First-principles data

SiHCl3 on the clean Ti-terminated TiN(111) surface (molecular adsorption, coverage 1.08 nm⁻²) was studied in r²SCAN+rVV10 (remark: this method missed its lab check; the slab's magnetism is unchecked; the slab's magnetism is probably much exaggerated; at best metastable, as a reacted form is lower in r2SCAN+rVV10), where its adsorption energy (negative if bound) equals -0.71 eV.
Within PBE0-D3(BJ)/SMD//B3LYP-D4 with 12 explicit outer waters, the aqueous-phase conversion of [Au(C3H3O4)(OH)]⁻ to [Au(C3H2O4)(OH)]²⁻ with release of H⁺ (ligand, in any protonation state: malonate) (remark: the same calculation in ωB97M-V/SMD missed its lab check; the method's mean absolute error on like measurements is 2.2 log units) is found to have a pKa at 25 °C of 2.7.